Simulation summary

Compound & System & Method & Remark & Normal kinetic energy of CuF at 138.24 fs [eV] & Normal kinetic energy of CuF at 172.67 fs [eV] \\
\hline
clean Cu(111) + 9.1 F/nm² & recoil ejection of CuF from the surface, kick along the outward normal to the group CuF as a whole with ligands that it shared with its neighbours, which has 9 Cu-Cu, 1 Cu-F and 2 F-Cu bonds to the surface and whose Cu lies 1.33 Å below the highest atom, 0.66 nm² cell at 0 K, one trajectory after a recoil of 6.213 eV & r2SCAN molecular dynamics & may be off, as the trajectory didn't conserve energy well & 1.17 & 0.77 \\